DFT results

When MgYAuGa (F-43m) (+1% uniaxial strain along [110]) is calculated with PBEsol, the volume per atom is 19.9 A^3/atom.